## transition state of the gas-phase ligand exchange Ru(acac)2(CO)2 + AlCl3 → Ru(acac)Cl(CO)2 + Al(acac)Cl2, singlet path, step 1 of 2; acac: acetylacetonate
ωB97X-V results
Ru-O bond length (bond that breaks during the reaction): 2.10 Å
Mayer bond order of the reaction's scissile Ru–O bond: 0.46
Al-Cl bond length (bond that breaks during the reaction): 2.15 Å
Mayer bond order of the reaction's scissile Al–Cl bond: 0.97
r_Ru–Cl (bond formed during the reaction): 3.11 Å
Ru-Cl Mayer bond order (bond formed by the reaction): 0.17

## the gas-phase protolysis RuF5 + H2O2 → Ru(OOH)F4 + HF
ωB97X-D3(BJ) results
r(Ru–O) for the bond formed in the first product: 1.85 Å
Mayer bond order of the new Ru-O bond in the first product: 1.20
Hirshfeld atomic charge of ruthenium in product 1: 0.95 e
distance between the newly bonded H and F atoms in the second product: 0.93 Å
second-product Mayer bond order for the newly created H–F bond: 0.97

## the gas-phase protolysis RuF5 + CH3CH2OH → Ru(CH3CH2O)F4 + HF
ωB97X-D3(BJ) results
r(Ru–O) for the bond formed in the first product: 1.79 Å
Mayer bond order of the new Ru-O bond in the first product: 1.19
Hirshfeld atomic charge of ruthenium in product 1: 0.96 e
distance between the newly bonded H and F atoms in the second product: 0.93 Å
second-product Mayer bond order for the newly created H–F bond: 0.97

## gas-phase reaction RuCp2 + Si(OCH3)(OSiH3)3 → Ru(CH3O)Cp + Si(OSiH3)3(cyclo[CHCHCHCHCH]), second reactant: a molecular model of a methoxy group; surface modeled: silica
ωB97X-D3(BJ) results
r(Ru–O) for the bond formed in the first product: 1.85 Å
Mayer bond order of the new Ru-O bond in the first product: 0.80
Hirshfeld atomic charge of ruthenium in product 1: 0.34 e
distance between the newly bonded Si and C atoms in the second product: 1.87 Å
second-product Mayer bond order for the newly created Si–C bond: 0.98
Hirshfeld atomic charge of silicon at the reaction centre in the second product: 0.56 e